Computed values

formula, symmetry, functional, result
orthorhombic La₂Ga₃Si, "Pmm2, no. 25", r2SCAN, lightness (L*) 73; a* value 6; CIELAB b* 3; C* 7
rhombohedral Sr₂LaAl₉, "R3̄m, no. 166", r2SCAN, σ_abs/V for a small spherical nanoparticle in water at λ = 400–700 nm 12 μm²/μm³; σ_abs/V for a small spherical nanoparticle in water at λ = 700–1350 nm 3.6 μm²/μm³
rhombohedral ScZr₂Ni₉, "R3̄m, no. 166", r2SCAN, "bare plasma frequency ωpl 2.64 eV; root-mean-square Fermi velocity 1.93 ×10⁵ m/s; ρ·λ 15.9 ×10⁻¹⁶ Ω m²; ωp,min 2.39 eV; maximum plasma energy ħω_p 2.75 eV; product of bulk resistivity and mean free path (ρ0λ) along the optimal axis 14.9 ×10⁻¹⁶ Ω m²"
monoclinic TlPdCl₆, "C2/m, no. 12", r2SCAN+rVV10, effective mass of electrons 3.20 m₀
Ba2AgAu6Ga, R-3m, r2SCAN, gallium 4s occupation number per atom 1.3; occupied Ga 4s band center relative to the Fermi level -7.59 eV; gallium 4p occupation number per atom 2.9; occupied Ga 4p band center relative to the Fermi level -3.51 eV
tetragonal WPtAu, "P4/nmm, no. 129", r2SCAN, σ_abs/V for a small spherical nanoparticle in water at λ = 400–700 nm 13 μm²/μm³; σ_abs/V for a small spherical nanoparticle in water at λ = 700–1350 nm 3.3 μm²/μm³
rhombohedral Fe₆Pd₁₂Zn, "R3̄, no. 148", r2SCAN, "bare plasma frequency ωpl 5.00 eV; root-mean-square Fermi velocity 4.75 ×10⁵ m/s; ρ·λ 13.7 ×10⁻¹⁶ Ω m²; ωp,min 5.00 eV; maximum plasma energy ħω_p 5.01 eV; product of bulk resistivity and mean free path (ρ0λ) along the optimal axis 13.6 ×10⁻¹⁶ Ω m²"
orthorhombic Sr₂MnMoN₄, "Pmmn, no. 59", r2SCAN shifted to the HSE06 gap, long-wavelength limit of the optical refractive index n∞ 2.58; optical permittivity ε_opt 6.67; refractive index at 589 nm 2.86; optical birefringence (λ → ∞) 0.187; double refraction for 589 nm light 0.357; photon energy at which the direct absorption coefficient reaches 1 μm⁻¹ 2.22 eV
triclinic C₁₆H₂₀N₆O₈Zn, "P1̄, no. 2", r2SCAN+rVV10 shifted to the HSE06 gap, long-wavelength limit of the optical refractive index n∞ 1.83; optical permittivity ε_opt 3.36; refractive index at 589 nm 1.91; optical birefringence (λ → ∞) 0.453; double refraction for 589 nm light 0.536; Abbe number 13
monoclinic Tm₂Mo₂C₃, "C2/m, no. 12", r2SCAN, lightness (L*) 72; a* value 1; CIELAB b* 1; C* 1
monoclinic SnTc(PO₄)₂, "C2/m, no. 12", HSE06, computed Eg^dir 3.19 eV
orthorhombic Ti₂Ga₃Al₃, "Pmmm, no. 47", r2SCAN, shear modulus μ 60.3 GPa; Young's modulus E 154 GPa; lateral contraction ratio ν 0.27; crystallographic density Dx 5.24 g cm⁻³; bulk modulus −V(∂P/∂V) 113 GPa; A^U 0.06